DFT results

| Crystal | Symmetry | Method | Mean atomic volume [Å³/atom] |
|---|---|---|---|
| ZnSn₅Se₅Te | Pmm2 | PBEsol | 26.2 |
| CuPdZr₂ | P4/mmm | PET-OMAD-S (machine-learned potential) | 17.4 |